{"formula": "Al3In5", "sg": "Amm2", "xc": "PET-MAD-S 1.6 (machine-learned potential)", "remark": "doubtful: the cell and its end members may not have kept one structure", "enthalpy of mixing ΔH_mix with respect to pure P63/mmc aluminum and P63/mmc indium [meV/atom]": 160.2}